DFT results

When the (110) face of gamma-CuI (space group F4̄3m) (19.0 Å thick) is calculated with DFT (PBE) (remark: doubtful: it includes the strain energy of another functional's geometry), the surface energy per unit area is 0.12 J m⁻².